{"compound": "a shorted capacitor of tetragonal (P4mm) PbTiO3 (001) between SrO-ended SrRuO3(001) electrodes", "system": "17 cation planes thick, ending in TiO2, cubic perovskite SrRuO3 strained to fit the film, abrupt single-domain model, with Nb in place of all the outermost cations at its top interface, polarized away from the top interface", "method": "r2SCAN+rVV10", "remark": "not checked against measurements; carriers spilled into the film in r2SCAN+rVV10, so barriers and fields reflect a pinned band edge, not the interface", "out-of-plane zero-field polarization of the structure in the film's middle [μC/cm²]": 83.0}
{"compound": "the reaction CH3CHCH3* → CH3CCH3* + H* on Ni/Si-terminated NiSi(010) (axes b < a < c)", "method": "rev-vdW-DF2", "C-H distance in the transition state (breaking bond) [Å]": 1.92, "magnitude of the transition state's imaginary frequency (rigid slab) [cm-1]": 605, "net Bader charge on the adsorbate in the transition state [e]": -1.10, "zero-point correction to the forward barrier [eV]": -0.20}
{"compound": "gas-phase SiH2Cl2 activation by RhH(PF3)3 through oxidative addition to yield RhH(SiH2Cl)Cl(PF3)3", "method": "ωB97X-D3(BJ)", "remark": "the path may end in a higher isomer of the product", "Si-Cl distance (broken bond, in the product) [Å]": 4.76, "Si-Cl Mayer bond order (broken bond, in the product)": 0.07, "Rh-Si distance (new bond in the product) [Å]": 2.33, "Rh-Si Mayer bond order (new bond in the product)": 0.91, "Rh-Cl distance (new bond in the product) [Å]": 2.43, "Rh-Cl Mayer bond order (new bond in the product)": 0.79}
{"compound": "diffusion of the interstitial O along the coincidence interface of Al-terminated θ-CuAl2(001) with N-terminated WC-type TaN(0001)", "system": "near-coincidence 3:15 cell, rotated through 15°, TaN layer under 0.1% and -3.7% in-plane strain", "method": "RPBE", "remark": "the same calculation in r2SCAN missed its lab check; an idealized interface", "migration barrier (along [010]) [eV]": 1.92, "migration barrier (along [-100]) [eV]": 1.92, "migration barrier in the easiest direction minus the bulk's [eV]": 0.85, "migration barrier in the easiest direction minus the bulk's, plus the segregation energy [eV]": 0.08}
{"compound": "the gas-phase silylation Cu(iPr-amd) + Si2Cl6 → Cu(SiCl3) + SiCl3N(C(CH3)(NCH(CH3)2))(CH(CH3)2)", "system": "iPr-amd: N,N'-diisopropylacetamidinate", "method": "transition-state theory with Eckart tunneling on PBE0-D3(BJ)//ωB97X-D3(BJ)", "remark": "not checked against measurements; in ωB97M-V at 300 °C it's limited by collisions, so only an upper bound; overstated, as the saddle lies below the reactants; the pair may be trapped as a complex", "log10 of the rate constant in cm³ molecule⁻¹ s⁻¹ (100 °C, high-pressure limit)": -9.7, "log10 of the rate constant in cm³ molecule⁻¹ s⁻¹ (200 °C, high-pressure limit)": -9.6, "log10 of the rate constant in cm³ molecule⁻¹ s⁻¹ (300 °C, high-pressure limit)": -9.6, "log10 of the rate constant in cm³ molecule⁻¹ s⁻¹ (400 °C, high-pressure limit)": -9.6}
{"compound": "elementary step HCOOH* → COOH* + H* on (CH3)3CN-covered Mo(110) with 1.7 preadsorbed (CH3)3CN per nm²", "system": "slab area 1.75 × 10⁻¹⁴ cm² per cell", "method": "harmonic transition-state theory on optB88-vdW//rev-vdW-DF2", "remark": "the same calculation in rev-vdW-DF2 missed its lab check on clean surfaces' barriers", "log10 of the forward rate constant in s⁻¹ (200 °C)": 10.2, "log10 of the forward rate constant in s⁻¹ (300 °C)": 10.8, "log10 of the forward rate constant in s⁻¹ (400 °C)": 11.2, "log10 of the backward rate constant in s⁻¹ (300 °C, per site at unit coverages)": 5.1}
{"compound": "bare (110) surface of NiAl", "system": "ordered monolayer of the thiol C6H5F9S (R-SH → RS* + ½ H2, R = 1H,1H,2H,2H-perfluorohexyl), coverage 2.89 molecules nm⁻², 1 per surface cell", "method": "optB88-vdW on rev-vdW-DF2 geometries", "remark": "not checked against measurements", "reaction energy per molecule (from the uncoated surface and the gas, negative if favourable) [eV]": -1.74}
{"compound": "cubic ordered Ga0.875Al0.125As", "space_group": "F-43m", "system": "substitutional Mg impurity at the Al site (MgAl), ordered alloy, chemical potentials referenced to the elemental phases", "method": "HSE06 hybrid DFT", "remark": "not checked against measurements", "formation energy with Fermi level in mid gap [eV]": 0.48, "most stable charge with Fermi level in mid gap [e]": -1, "formation energy with Fermi level at valence band top (charge -1) [eV]": 1.22}
{"compound": "tetragonal (P42/nmc) HfO2 co-doped with 6.25 at.% Mg and 6.25 at.% Mo (cation basis)", "system": "0 GPa, Hf28Mg2Mo2O64 quasirandom supercell, single configuration", "method": "r2SCAN+rVV10", "remark": "the tetragonal cell is distorted, and is tetragonal only on average", "density [g/cm³]": 9.843, "effective polar phonon frequency [cm-1]": 246}
{"compound": "amorphous InGaO_x (In/Ga = 1/5)", "system": "O atom (bonded to 3 Ga; 2.73 Å from the defect) at an O vacancy (charge 0; the missing O was bonded to 3 Ga; nearest metals Ga at 1.5 Å, Ga at 1.6 Å, Ga at 2.1 Å, Ga at 3.3 Å and Ga at 3.4 Å)", "method": "HSE06 on r2SCAN geometries", "remark": "such values missed their lab check; a learned potential made the glass", "quadrupole coupling C_Q of ¹⁷O [MHz]": 5.62}
{"compound": "AlN", "space_group": "P63mc", "system": "(11-22) surface, wurtzite structure, 18.4 Å slab, relaxed in the 1×1 cell, a corrugated cut whose sides interlock by 0.31 Å, with Al outermost on one side and N on the other, on the side cut with N outermost, for the Al atom 1.28 Å below the outermost atom", "method": "r2SCAN meta-GGA", "remark": "may depend on the slab's thickness", "outward displacement from the bulk site [Å]": 0.02, "lateral displacement from the bulk site [Å]": 0.15, "Bader charge [e]": 2.40, "shortest Al-N distance [Å]": 1.83, "atomic magnetic moment [μB]": 0.01}
{"compound": "reaction AlH3(N(CH3)3)* → AlH2(N(CH3)3)* + H* on Rh(111) precovered with 1.3 hfac per nm²", "system": "1.57 nm² cell, hfac: hexafluoroacetylacetonate", "method": "harmonic transition-state theory on optB88-vdW//rev-vdW-DF2", "remark": "the same calculation in rev-vdW-DF2 missed its lab check on clean surfaces' barriers; may be too fast, as any rise to the separated fragments isn't counted", "log10 of the reaction probability per collision from the gas (300 °C, if the layer doesn't block it)": 0.0}
{"compound": "the fifth transition state in the aqueous oxidation of the In-P bond of In(OH)2(H2O)-PH2 (a cluster model of InP) by H2O2", "system": "3 further explicit waters, etchant at 1 mol/L, multistep oxidation; at this point: In-P breaks", "method": "B3LYP-D4/C-PCM", "In-P distance (bond to the leaving group) [Å]": 3.391, "magnitude of the imaginary frequency [cm-1]": 65}
{"compound": "cubic W", "space_group": "Im-3m", "system": "Ar interstitial migration", "method": "r2SCAN+rVV10 + harmonic transition-state theory on rescaled r2SCAN geometries and vibrations", "remark": "not checked against measurements; the small cell strains the interstitial, raising its energy; the small cell strains the saddle, raising its energy; most of the impurity would be trapped at vacancies, so a measured diffusivity would be lower", "log10 of the diffusivity in m²/s (100 °C)": -11.2, "log10 of the diffusivity in m²/s (400 °C)": -9.4, "log10 of the diffusivity in m²/s (800 °C)": -8.5, "activation energy of diffusion (Arrhenius slope at 400 °C) [eV]": 0.30, "log10 of the diffusion prefactor D0 in m²/s (400 °C)": -7.1}
{"compound": "3C-SiC", "space_group": "F-43m", "system": "V on C's site, charge +1, 2 unpaired electrons, V relaxed off the site, like an interstitial beside a vacancy", "method": "r2SCAN meta-GGA", "on-site force constant of V (softest direction) [eV/Å²]": 12.3, "on-site force constant of V (intermediate direction) [eV/Å²]": 28.8, "on-site force constant of V (stiffest direction) [eV/Å²]": 31.5}
{"compound": "gas-phase proton-transfer reaction BF(CH3)2 + HF → BF2CH3 + CH4", "method": "ωB97X-D3(BJ)", "B-F distance (new bond in the first product) [Å]": 1.33, "B-F Mayer bond order (new bond in the first product)": 1.22, "Hirshfeld charge on the B in the first product [e]": 0.34, "H-C distance (new bond in the second product) [Å]": 1.10, "H-C Mayer bond order (new bond in the second product)": 1.00}